Calculated properties

an SnS-type monolayer of SiGeS2 (Si and S above, Ge and S below), relaxed from a polar start by HSE06 on r2SCAN+rVV10 geometries (remark: not checked against measurements; another form is lower than the polar one) -> in-plane component of the 2D polarization 603 pC/m, electrostatic potential offset of the upper vacuum from the lower vacuum -0.713 V, mean effective charge of a metal cation over its polar off-centre shift 3.9 e